Calculated properties

Cu-Ag-Au-Al compound Cu₂Ag₄Au₂Al in Cm, #8 by PET-OMat-S (machine-learned potential) → enthalpy of formation -0.06 eV atom⁻¹
Sn4SSe7 in Cm, sheet, 1 layer by DFT (PBEsol) (remark: doubtful: it includes the strain energy of another functional's geometry) → enthalpy of formation -0.35 eV atom⁻¹
orthorhombic dimolybdenum carbide by SevenNet-l3i5 (machine-learned potential) → enthalpy of formation -0.20 eV atom⁻¹; vs observed: formation enthalpy = -52.3 kJ/mol, or -0.181 eV/atom (orthorhombic, 298 K)
gadolinium zirconium oxide Gd₂ZrO₅ in Cmcm, #63 by DFT (PBEsol) → enthalpy of formation -3.51 eV atom⁻¹
NiSnSb in Pmn21 by r2SCAN+rVV10 → enthalpy of formation -0.17 eV atom⁻¹
magnesium zinc oxide Mg₆ZnO₇ in I4/mmm, #139 by r2SCAN meta-GGA → enthalpy of formation -2.83 eV atom⁻¹
ZnCd₃Ge₂Pb₂As₈ in C2, #5 by AM05 (remark: doubtful: it includes the strain energy of another functional's geometry) → enthalpy of formation 0.00 eV atom⁻¹
SrMg6In2 in P4/mmm by DFT (PBEsol) → enthalpy of formation -0.16 eV atom⁻¹
CsHg2TlTe4 in I222 by PET-MAD-S 1.6+D3(BJ) (machine-learned potential) → enthalpy of formation -0.43 eV atom⁻¹
Au-Cu compound Au₃Cu₂ in Immm, #71 by DFT (PBEsol) → enthalpy of formation -0.04 eV atom⁻¹
TiHfNb₄Ta₄C₁₀ in P2/m, #10 by AM05 (remark: doubtful: it includes the strain energy of another functional's geometry) → enthalpy of formation -0.73 eV atom⁻¹
zirconium osmium boride ZrOs₃B₂ in P6/mmm, #191 by RPA@PBEsol (remark: doubtful: it includes the strain energy of another functional's geometry) → enthalpy of formation -0.31 eV atom⁻¹
Co-Ag-Cu compound CoAg₄Cu₃ in P3m1, #156 by r2SCAN meta-GGA (remark: doubtful: it includes the strain energy of another functional's geometry) → enthalpy of formation 0.21 eV atom⁻¹
platinum nickel phosphide Pt₆Ni₅P in Immm, #71 by SevenNet-l3i5 (machine-learned potential) → enthalpy of formation -0.12 eV atom⁻¹
monoclinic InVO4 in C2/m by r2SCAN+D3(BJ) → enthalpy of formation -2.26 eV atom⁻¹
copper phosphide Cu₈P in I4/mmm, #139 by r2SCAN meta-GGA → enthalpy of formation 0.01 eV atom⁻¹